PET-OMat-S (machine-learned potential) gives the (1 0 0) face of rutile CrO₂ (4.4 Å slab) a surface energy per unit area of 1.19 J/m2.
DFT-LDA gives the (0 0 1) face of Ag₂ZnF₅ (Cmcm) (10.6 Å slab) a surface energy per unit area of 0.33 J/m2.